DFT results

monoclinic AgGaCl4 (C2/m) by PBE+D3(BJ) -> density 3.843 g/cm³, mean distance to the nearest neighbour 2.430 Å, lattice constant a 11.77 Å, lattice constant b 3.602 Å, lattice constant c 6.729 Å, β of the conventional cell 104.7 °